Simulation summary

- O vacancy in the near-interface region of the SiO2/4H-SiC stack with polar interfaces, model 3, 3.2 Å into the amorphous SiO2 from interface 1, the Si face (0001) of 4H-SiC against SiO2, site bonded to 2 Si: HSE06 (remark: one site in one model; shallow levels aren't counted) most stable charge state from the VBM to the CBM of 4H-SiC 0.00 e